Calculated properties

NiHg3 (space group No. 221) | GGA-PBEsol | volume: 18.2 Å³/atom
MoSiGe (space group P3212) | GGA-PBEsol | volume: 14.0 Å³/atom
La4GePTe2 (space group No. 10) | MACE-MPA-0 (machine-learned potential) | volume: 31.8 Å³/atom
AlTiTaO6 (space group No. 102) | MACE-MPA-0 (machine-learned potential) | volume: 10.6 Å³/atom